First-principles data

Within r2SCAN ΔSCF on r2SCAN+rVV10 geometries, a surface Si atom (bonded to 3 N, and to C of the adsorbate; 0.2 Å below the adsorbate-free surface's top heavy atom) beside reacted dicobalt hexacarbonyl tert-butylacetylene (split into C12H9Co2O6 (on N and Si) and H (on N)) on bare β-Si3N4 (0001) surface (adsorbed at a surface density of 0.67 × 10¹⁴ per cm²) (remark: its lab check passed, but had no case like this; the surface is metastable, as it has a lower form; other products may be lower) is found to have a Si 2p3/2 binding energy (referenced to the vacuum level of the adsorbate-free surface, calibrated to one measured line) of 107.25 eV, a Si 2p3/2 BE shift from the substrate signal of 0.44 eV, an initial-state term of ΔEB(Si 2p3/2) relative to the substrate line of 0.63 eV and a final-state relaxation term in BE(Si 2p3/2) − BE(substrate Si 2p3/2) of -0.19 eV.